Ga3PSb2 (I4/mmm), on the lattice of In3PSb2
functional: r²SCAN+rVV10
density of states within about 0.2 eV of the Fermi level: 0.571 states/eV per atom

HfTi3Si4 (Pm), +3% biaxial strain in the (001) plane
functional: r2SCAN
density of states within about 0.2 eV of the Fermi level: 0.290 states/eV per atom
energy relative to the unstrained cell: 23.64 meV/atom
mean in-plane stress, positive in tension: 8.130 GPa

CoMo2 (Fmmm)
functional: LAK
density of states within about 0.2 eV of the Fermi level: 0.489 states/eV per atom
mean Fermi velocity: 5.380 10⁵ m/s

nickel disilicide (NiSi2) (I4/mcm), +2.4% biaxial strain in the (001) plane, other dimensions held
functional: r2SCAN
density of states within about 0.2 eV of the Fermi level: 0.291 states/eV per atom
energy relative to the unstrained cell: 18.17 meV/atom
mean in-plane stress, positive in tension: 9.360 GPa

WAlN2 (P3m1), +2.4% biaxial strain in the (0001) plane
functional: PBE
density of states within about 0.2 eV of the Fermi level: 0.715 states/eV per atom
mean Fermi velocity: 2.348 10⁵ m/s

MoReTe4 (P-6m2)
functional: LDA
density of states within about 0.2 eV of the Fermi level: 0.678 states/eV per atom
largest spin moment on one atom: 0.001 μB
spin polarisation near the Fermi level: 14.42 %

PtPd2Cd (C2/m), +0.75% biaxial strain in the (100) plane
functional: PBEsol
density of states within about 0.2 eV of the Fermi level: 0.870 states/eV per atom
mean Fermi velocity: 3.241 10⁵ m/s
mean in-plane stress, positive in tension: 2.070 GPa

niobium(IV) selenide (NbSe2) (R-3m)
functional: r²SCAN+rVV10
density of states within about 0.2 eV of the Fermi level: 0.561 states/eV per atom
mean Fermi velocity: 4.953 10⁵ m/s